hydroxylated (001) face of monoclinic-phase HfO₂ bearing 7.6 bridging OH groups per square nanometer, Cl atom (in Cl5Si2; bonded to Si; Cl-Si 2.23 Å) of the adsorbed product of the step O-H* + Si2Cl6 → O-Si(SiCl3)Cl2* + HCl (SiCl3 = trichlorosilyl), at a coverage of 0.95/nm²
functional: HSE06 ΔSCF on r2SCAN+rVV10 geometries
remark: not checked against measurements; the product may have lower forms
Cl 2p3/2 binding energy shift relative to Cl bonded to Si in gas-phase Si₂Cl₆: -3.28 eV

bare Si₀.₅Ge₀.₅(100) slab with surface dimers buckled in a p(2 × 2) pattern, Cl atom (bonded to Mo) of intact adsorbed MoO2Cl2, at a coverage of 0.82/nm²
functional: HSE06 ΔSCF on r2SCAN+rVV10 geometries
remark: not checked against measurements; one random arrangement of the alloy; at best metastable, as a reacted form is lower; less sure, as electrons probably drifted into a level that the hole pulls down
Cl 2p3/2 binding energy shift relative to Cl bonded to Mo in gas-phase MoO₂Cl₂: -3.21 eV

amorphous Al2O3 with 7.2 OH per nm², Cl atom (in Cl5Si2; bonded to Si; one of 5 alike) of the adsorbed product of the step O-H* + Si2Cl6 → O-Si(SiCl3)Cl2* + HCl (SiCl3 = trichlorosilyl), coverage 0.90 per nm²
functional: r2SCAN ΔSCF on r2SCAN+rVV10 geometries
remark: not checked against measurements; one small patch, and a learned potential made the glass; the surface is metastable, as it has a lower form; the product may have lower forms
Cl 2p3/2 binding energy shift relative to Cl bonded to Si in gas-phase Si₂Cl₆: -1.17 eV
initial-state component of the Cl 2p3/2 binding energy shift with respect to Cl bound to Si in gaseous Si₂Cl₆: -0.49 eV
screening contribution to the Cl 2p3/2 binding energy shift with respect to Cl bound to Si in gaseous Si₂Cl₆: -0.68 eV

fully NH-covered TiN(111), with NH on the N sites that continue the bulk lattice, Cl atom (bonded to Ti of the surface; accepting an H bond from N; one of 2 alike) of reacted Cl2 (split into 2 × Cl (on Ti)), at a coverage of 1.08/nm²
functional: RPBE ΔSCF on r2SCAN+rVV10 geometries
remark: not checked against measurements; an idealized termination; other products may be lower
Cl 2p3/2 XPS BE shift (ref. Cl bonded to Cl in Cl₂ gas, adsorbate-free surface WF added): -7.45 eV

bare Ta(110), Cl atom (bonded to 3 Ta of the surface) of the adsorbed product of the step SiH2Cl2 → SiH2Cl* + Cl*, coverage 0.81 per nm²
functional: r2SCAN ΔSCF on r2SCAN+rVV10 geometries
remark: not checked against measurements; the product may have lower forms
Cl 2p3/2 binding energy shift relative to Cl bonded to Si in gas-phase SiH₂Cl₂ (work function of the adsorbate-free surface added): -1.83 eV
Cl 2p3/2 BE shift, initial-state part (adsorbate-free surface WF added, reference: Cl bonded to Si in gas-phase SiH₂Cl₂): 1.46 eV
Cl 2p3/2 BE shift due to final-state effects, referenced to Cl bound to Si in SiH₂Cl₂ vapor (WF of the adsorbate-free surface added to the BE): -3.29 eV

pristine Cu(111), Cl atom (bonded to Al; Cl-Al 2.08 Å) of intact adsorbed Al2Cl6, at a coverage of 1.14/nm²
functional: r2SCAN ΔSCF on r2SCAN+rVV10 geometries
remark: not checked against measurements; partly dissociated, with a bond stretched by over 18%; at best metastable, as a reacted form is lower; the hole is probably overscreened in this small cell; a charge-transfer final state, so the main line may lie higher
Cl 2p3/2 binding energy shift relative to Cl bonded to Al in gas-phase Al₂Cl₆ (work function of the adsorbate-free surface added): -1.93 eV
Cl 2p3/2 BE shift due to final-state effects, referenced to Cl bound to Al in Al₂Cl₆ vapor (WF of the adsorbate-free surface added to the BE): -1.31 eV

a-InGaZnO₄ functionalized with OH at 6.9 groups/nm², Cl atom (in Cl2Zr; bonded to Zr) of the adsorbed product of the step O-H* + O-ZrCl3* → (O)2ZrCl2* + HCl (earlier: ZrCl4 binds at O-H and loses Cl as HCl), at a coverage of 0.86/nm²
functional: HSE06 ΔSCF on r2SCAN+rVV10 geometries
remark: not checked against measurements; one small patch, and a learned potential made the glass; the surface is metastable, as it has a lower form; the product may have lower forms
Cl 2p3/2 binding energy shift relative to Cl bonded to Zr in gas-phase ZrCl₄: -3.34 eV

pristine Ti(0001), Cl atom (bonded to 3 Ti of the surface; one of 2 alike) of reacted HfCl4 (split into Cl2Hf (on Ti) and 2 × Cl (on Ti)), at a coverage of 0.84/nm²
functional: RPBE ΔSCF on r2SCAN+rVV10 geometries
remark: not checked against measurements; other products may be lower
Cl 2p3/2 binding energy shift relative to Cl bonded to Hf in gas-phase HfCl₄ (work function of the adsorbate-free surface added): -2.12 eV